First-principles data

Formula & Symmetry & Case & Functional & Remark & Substitution energy E$_{sub}$ [eV] \\
\hline
Ca3In4Ge2 & P31m & Pb substituting for In (12-fold site), 1 in 12 & PBEsol & - & 0.36 \\
1T-platinum ditelluride & - & Pt-site Sb, sublattice concentration 1/9 & PET-OMat-S (machine-learned potential) & - & 1.57 \\
Bi1 Ti6 Zn1 & Pm-3 & Bi-site In, sublattice concentration 1/4 & OFR2 & doubtful: it includes the strain energy of another functional's geometry & -0.13 \\
Ni2 Si6 Ti1 & P-3m1 & Ti-site Hf, sublattice concentration 1/4 & PBEsol & - & 0.09 \\
Al2 Cu1 Ti1 & R-3m & Cu-site Ni (next to 6 Cu and 6 Ti), sublattice concentration 1/8 & HSE06 & - & -0.49 \\
La2Zn4Al3Si & C222 & Au substituting for Zn (site 2 of 3), 1 in 12 & TM & doubtful: it includes the strain energy of another functional's geometry & -0.73 \\
Al1 As3 Ga5 Sb3 & Cm & As-site Te (site 3 of 3), sublattice concentration 1/9 & r²SCAN & doubtful & 0.96 \\
Pd1 S6 Ta2 & C2/m & Ta-site Zr, sublattice concentration 1/6 & rVV10 & - & -0.88 \\
Be1 Li2 Si1 Te4 & I-4 & Li-site Na (site 1 of 2), sublattice concentration 1/8 & PBEsol & - & 0.46 \\
C1 La1 Si2 W2 & P4/mmm & Si-site Bi, sublattice concentration 1/8 & MS0 & doubtful: it includes the strain energy of another functional's geometry & 1.91 \\
rock-salt gallium monotelluride & Fm-3m & Te-site P, sublattice concentration 1/16 & HSE06 & - & 0.66 \\
Hf3TaS7Se & P3m1 & Cl substituting for S (site 4 of 7), 1 in 28 & HSE06+D3(BJ) & doubtful: it includes the strain energy of another functional's geometry & -0.62 \\
Bi2 O1 S2 & Cmc2$_1$ & Bi-site Sn (3-fold site), sublattice concentration 1/12 & PBEsol & - & 0.49 \\
In3 Sc12 Zn1 & P4/mmm & In-site Sn (site 2 of 2), sublattice concentration 1/6 & PET-OMat-S (machine-learned potential) & - & -0.61 \\
Be2Hf & P6/mmm & Ga substituting for Be, 1 in 24 & MS-B86bl & - & -0.87 \\
ThSi2-type YSi2 & I41/amd & Ge substituting for Si, 1 in 20 & r²SCAN & - & 0.11 \\
Ga1 Zn1 Zr4 & I422 & Ga-site Sn, sublattice concentration 1/4 & PET-OMAD-S (machine-learned potential) & - & -0.03 \\
wurtzite magnesium telluride & - & Mg-site Ti, sublattice concentration 1/24 & r²SCAN & - & 1.33 \\
rock-salt tantalum(IV) carbide & Fm-3m & Ta-site Y, sublattice concentration 1/16 & r²SCAN & doubtful & 0.72 \\
Cu2 Ge1 Te4 Zn1 & I-42m & Zn-site Ta, sublattice concentration 1/4 & r²SCAN & - & 1.94 \\
Ge7 S3 Se2 Te2 & P1 & Te-site I (site 2 of 2), sublattice concentration 1/4 & LDA & - & 0.32 \\
Al2 N1 Sc6 & Fm-3m & Al-site Pb, sublattice concentration 1/8 & r²SCAN+rVV10 & - & -0.35 \\
Ge1 Sc2 & P4/nmm & Ge-site Bi, sublattice concentration 1/8 & PET-OMat-S (machine-learned potential) & - & 0.46 \\
Pt2 Si4 Ti1 W1 & P4/mmm & Ti-site Nb, sublattice concentration 1/4 & PET-OMat-S (machine-learned potential) & - & 0.34 \\